Calculated properties

PET-OMat-S (machine-learned potential) gives Fe2W2Ni (space group Cmmm) (remark: doubtful: the cell and its end members may not have kept one structure) an enthalpy of mixing ΔH<sub>mix</sub> from the Fmmm end members Fe<sub>4</sub>Ni and W<sub>4</sub>Ni of 76.93 meV atom⁻¹.